At the RPBE + transition-state theory with r2SCAN vibrations level, the V_Zr defect in Zr2Si in I4/mcm, tetragonal (remark: the same calculation in r2SCAN missed its lab check on diffusion in compounds) shows a log₁₀ of the defect's own diffusivity parallel to c (cm²/s, not multiplied by defect concentration) at 300 °C of -15.5.
At the PBE0-D3(BJ) level, the gas-phase reaction TeH(OSiMe3) → Te + SiMe3(OH) (remark: not checked against measurements; the products need a change of spin) shows a single-step enthalpy barrier at 298 K of 163.0 kJ/mol and an entropy of activation at 298 K and 1 bar (one step) of -5 J/(mol K).
At the ωB97X-D3(BJ) level, gaseous IrHCl2⁻ (doublet, anion of: dichlorohydridoiridium) shows a Hirshfeld charge q(Ir) of -0.16 e, a Hirshfeld charge q(H) of -0.05 e, a Hirshfeld charge on each Cl atom of -0.40 e, a Hirshfeld atomic spin population of iridium of 0.86, a Hirshfeld atomic spin population of hydrogen of -0.01 and a Hirshfeld spin population on each Cl atom of 0.07.
According to hybrid DFT (HSE06), P on Si's site next to interstitial H in β-Si3N4 in P63/m (charge -1, spin 1/2, about C1 symmetry, nucleus: N with 3 Si at 1.72 to 1.74 Å, 3.0 Å from the atom with the most spin) (remark: this charge is never the stable one) has a principal component of A(¹⁴N) with the smallest absolute value of 2.69 MHz, a ¹⁴N principal hyperfine coupling constant (middle by magnitude) of 2.77 MHz, a largest-magnitude principal component of the nitrogen-14 hyperfine interaction of 8.45 MHz and a core spin-polarisation contribution to the ¹⁴N Fermi contact term of -1.72 MHz.
At the RPBE on rescaled rev-vdW-DF2 geometries level, a layer of atomic O on the Al/Ir-terminated IrAl(110) surface (θ_O = 5.9 atoms/nm²) (remark: the same calculation in rev-vdW-DF2 missed its lab check on pure metals) shows a mean adsorption energy per O atom (O taken from gaseous H2O minus H2, negative if exothermic) of -0.22 eV.
At the harmonic transition-state theory on optB88-vdW//rev-vdW-DF2 level, CHCHCCHCH(a) → CHCHC(a) + C2H2(a) at the Si-terminated NiSi2(111) surface (remark: the same calculation in rev-vdW-DF2 missed its lab check on barriers) shows a log₁₀ of the forward rate constant k_f (s⁻¹) at 200 °C of -4.9, a log₁₀ of the forward rate constant k_f (s⁻¹) at 300 °C of -1.7, a log₁₀ of the forward rate constant k_f (s⁻¹) at 400 °C of 0.5 and a 300 °C reverse rate constant per site at unit coverages, log10(k/s⁻¹) of 6.0.
According to r2SCAN+rVV10//rev-vdW-DF2, *Al(CH3)3 + *RhCl(PF3)2 → *Al(CH3)3Cl + *Rh(PF3)2 on the mixed Al/Rh-terminated RhAl(110) surface (remark: this method puts whole depositions too far uphill; a pose with a barely broken bond is lower) has a reaction energy E_rxn, non-interacting separate adsorbates of -0.42 eV.
At the HSE06 on r2SCAN geometries level, a Zn atom (bonded to 4 O; 3.65 Å from the defect) at interstitial H (charge -1; as H on metal; nearest metals Zn at 1.6 Å, In at 2.1 Å, Ga at 2.7 Å, In at 2.8 Å and In at 3.3 Å) in amorphous In-Ga-Zn-O (In:Ga:Zn = 2:2:1) (remark: such values missed their lab check; a learned potential made the glass; usually not the lowest form at this charge; includes a lasting rearrangement of the glass) shows a ⁶⁷Zn C_Q of -16.7 MHz.